DFT-PBEsol predicts that Fe₃CoN₄ (space group P4̄3m, No. 215) has a D(E) averaged from about 0.2 eV below to about 0.2 eV above E_F of 0.527 states/eV per atom. hybrid DFT (HSE06) gives TaAu₂ (space group Immm, No. 71) a D(E) averaged from about 0.2 eV below to about 0.2 eV above E_F of 0.239 states/eV per atom, a mean magnitude of the group velocity on the Fermi surface of 6.691 10⁵ m/s, a Voigt–Reuss–Hill shear modulus of 74.95 GPa, a Young's modulus E in the Hill approximation of 200.7 GPa, an isotropic Poisson ratio (VRH) of 0.339 and an isotropic aggregate V_P of 4.061 km s⁻¹.